Task: estimate the r2SCAN meta-GGA result for In7Si (Pm).
Answer: net moment 0.00 μB per atom

Task: estimate the r2SCAN meta-GGA result for MoNi4P (P2_1/m) (remark: the magnetic order is undecided).
Answer: net moment 0.24 μB per atom